Au3Ag2In (11-20) (No. 187), slab thickness = 8.9 Å | DFT-PBEsol | density of states within about 0.2 eV of the Fermi level: 0.316 states/eV per atom
Pt2Cu, (0001) film, about 13 Å thick, with Ni for the outermost Pt | DFT (LDA) | density of states within about 0.2 eV of the Fermi level: 1.476 states/eV per atom | spin polarisation near the Fermi level: -61.34 % | largest spin moment on one atom: 0.614 μB